Task: estimate the r2SCAN meta-GGA result for Cs2GaAlSe4 (space group C2).
Answer: magnetic moment 0.00 μB per atom

Q: What does r2SCAN+rVV10 give for a (001)-oriented surface of MgCdSn2P4 (space group I-4)?
A: The surface energy is 0.93 J/m².